First-principles data

According to DFT (r2SCAN), a regular Al atom (as a self-trapping site) near the interface of amorphous Al2O3 on amorphous InGa3Zn2O8 (distance to interface 1 = 1.8 Å, in a-Al₂O₃, O coordination number 4) (remark: one site in one model; shallow levels aren't counted) has a stable defect charge from VBM to CBM of amorphous InGa₃Zn₂O₈ of 0.00 e.